GaGeO3 (P-31m), substitutional N impurity at the O site | r2SCAN with HSE06 band edges | 0–0 transition energy for hole capture starting from charge state -1 2.07 eV | reorganization energy for hole capture by the q = -1 defect 0.94 eV | mean phonon energy Eph for capture of a hole by the -1 charge state 52 meV | lower limit on the Huang–Rhys factor for hole capture by a center of charge -1 18.1 | classical activation barrier to radiationless hole capture at a centre of charge -1 0.34 eV | PL peak position for radiative hole capture by the -1 charge state 1.13 eV
Na2Ga2GeO6 (C2/m), N on O's site, site 4i at 0.25 0 0.31, in the growth that favours it most | r2SCAN with HSE06 band edges | energy of formation for net charge +1 with the electron chemical potential at the VBM 2.24 eV | energy of formation for net charge 0 with the electron chemical potential at the VBM 3.29 eV | energy of formation for net charge -1 with the electron chemical potential at the VBM 5.58 eV